Task: estimate the r2SCAN+SOC result for hole carriers in NaAu(SO₄)₂ (P2₁/c) (remark: The holes are so heavy that they may hop rather than move in bands, which the calculation assumes).
Answer: Seebeck coefficient at 300 K (doping 1e+18 per cm³) 712 μV/K, Seebeck coefficient at 300 K (doping 1e+19 per cm³) 514 μV/K, Seebeck coefficient at 300 K (doping 1e+20 per cm³) 319 μV/K and Seebeck coefficient at 300 K (doping 1e+21 per cm³) 140 μV/K

Q: What does r2SCAN+SOC give for electron transport in RbSb₂(PO₄)(SO₄)₂ (P1̄)?
A: The Seebeck coefficient at 300 K (doping 1e+18 per cm³) is -602 μV/K, the Seebeck coefficient at 300 K (doping 1e+19 per cm³) is -404 μV/K, the Seebeck coefficient at 300 K (doping 1e+20 per cm³) is -209 μV/K and the Seebeck coefficient at 300 K (doping 1e+21 per cm³) is -57 μV/K.

Q: What does HSE06+SOC give for hole carriers in Mg₂Al₂Se₅ (P3̄m1)?
A: The Seebeck coefficient at 300 K (doping 1e+18 per cm³) is 459 μV/K, the Seebeck coefficient at 300 K (doping 1e+19 per cm³) is 262 μV/K, the Seebeck coefficient at 300 K (doping 1e+20 per cm³) is 90 μV/K and the Seebeck coefficient at 300 K (doping 1e+21 per cm³) is 60 μV/K.

Task: estimate the r2SCAN+SOC result for hole carriers in Ba₂Nb₆O₁₅(TeO₃)₂ (C2/m).
Answer: Seebeck coefficient at 300 K (doping 1e+18 per cm³) 700 μV/K, Seebeck coefficient at 300 K (doping 1e+19 per cm³) 502 μV/K, Seebeck coefficient at 300 K (doping 1e+20 per cm³) 309 μV/K and Seebeck coefficient at 300 K (doping 1e+21 per cm³) 142 μV/K

Task: estimate the r2SCAN+SOC result for electron transport in LuY₇O₁₂ (I2₁2₁2₁).
Answer: Seebeck coefficient at 300 K (doping 1e+18 per cm³) -414 μV/K, Seebeck coefficient at 300 K (doping 1e+19 per cm³) -223 μV/K, Seebeck coefficient at 300 K (doping 1e+20 per cm³) -74 μV/K and Seebeck coefficient at 300 K (doping 1e+21 per cm³) -11 μV/K

Q: What does r2SCAN+SOC give for electron transport in Ca₂Pd(PO₄)₂ (C2/m)?
A: The Seebeck coefficient at 300 K (doping 1e+18 per cm³) is -738 μV/K, the Seebeck coefficient at 300 K (doping 1e+19 per cm³) is -540 μV/K, the Seebeck coefficient at 300 K (doping 1e+20 per cm³) is -340 μV/K and the Seebeck coefficient at 300 K (doping 1e+21 per cm³) is -133 μV/K.

Q: What does r2SCAN+SOC give for electron transport in fergusonite HoNbO₄?
A: The Seebeck coefficient at 300 K (doping 1e+18 per cm³) is -662 μV/K, the Seebeck coefficient at 300 K (doping 1e+19 per cm³) is -464 μV/K, the Seebeck coefficient at 300 K (doping 1e+20 per cm³) is -272 μV/K and the Seebeck coefficient at 300 K (doping 1e+21 per cm³) is -119 μV/K.

Q: What does r2SCAN+SOC give for electron transport in SrWON₂ (P1) (remark: The undoped crystal's own electrons and holes change the coefficient by 10 μV/K or more up to 10¹⁹ per cm³ at 900 K, and the second set's often at heavier doping and lower temperature too. Those values hang on the gap, and on giving electrons and holes the same relaxation time. r2SCAN usually makes a gap too narrow. HSE06 gives these bands a gap of 1.41 eV)?
A: The Seebeck coefficient at 300 K (doping 1e+18 per cm³) is -541 μV/K, the Seebeck coefficient at 300 K (doping 1e+19 per cm³) is -344 μV/K, the Seebeck coefficient at 300 K (doping 1e+20 per cm³) is -161 μV/K and the Seebeck coefficient at 300 K (doping 1e+21 per cm³) is -32 μV/K.